Calculated properties

r²SCAN gives TlVBr6 (C2/m) (remark: doubtful) an electron band mass of 1.34 m_e.